Simulation summary

[r²SCAN] Pt₇InP₂ (space group I4/mmm, no. 139): calculated band gap Eg = 0.00 eV